| Crystal | Case | Functional | Remark | Absolute value of the vacuum potential step across an isolated α-In₂Se₃-type Ga₂Se₃ layer held at this lattice [V] |
|---|---|---|---|---|
| single-layer WSe₂ stacked on polar single-layer Ga₂Se₃ with the α-In₂Se₃ structure | 2×2 on √3×√3 cells, rotated by 30°, the polar layer strained to fit | r2SCAN+rVV10 | not checked against measurements | 1.255 |